Calculated properties

Sn₄HfSe₉Te (#156), using the HfPt₄Se₉Te cell parameters / BEEF-vdW / N(E) within ~0.4 eV of EF 0.121 states/eV per atom